| compound | space group | system | method | result |
|---|---|---|---|---|
| NbMoS4 | Pmma | antimony atom occupying a niobium lattice site, 1 in every 4 substituted | PBE+D3(BJ) | a 11.87 Å; b-axis lattice constant 3.265 Å; lattice parameter c 5.708 Å; mean distance between the dopant and its 6 nearest neighbours 2.573 Å; relative change in volume per atom 3.043 % |
| Sb2SeTe2 | R3m | - | PBE+D3(BJ) | a 4.195 Å; lattice parameter c 29.07 Å; calculated density 6.497 g/cm³; mean distance to the closest neighbouring atom 2.954 Å; average interlayer spacing 9.691 Å |
| HfSnO4 | P2_1/c | - | r2SCAN | a 5.777 Å; b-axis lattice constant 4.790 Å; lattice parameter c 5.762 Å; calculated density 8.128 g/cm³; mean distance to the closest neighbouring atom 2.064 Å; conventional-cell β 112.2 degrees |
| rock salt PbSe | - | arsenic atom occupying a selenium lattice site, 1 in every 16 substituted | r2SCAN | a 6.161 Å; mean distance between the dopant and its 6 nearest neighbours 3.010 Å; relative change in volume per atom -0.834 % |
| ScAl2N3 | P3m1 | - | PBEsol | a 3.193 Å; lattice parameter c 7.953 Å |
| LaAlO3 | Imma | germanium atom occupying an aluminum lattice site, 1 in every 8 substituted | PBEsol | a 5.375 Å; b-axis lattice constant 7.496 Å; lattice parameter c 5.385 Å; mean distance between the dopant and its 6 nearest neighbours 1.884 Å; relative change in volume per atom 0.506 % |
| TiSTe | - | nanosheet, +3% in-plane biaxial strain | PBEsol | a 3.626 Å; thickness excluding van der Waals radii 3.016 Å |
| NbW2Mo2 | I4mm | - | PBE | a 3.189 Å; lattice parameter c 16.03 Å |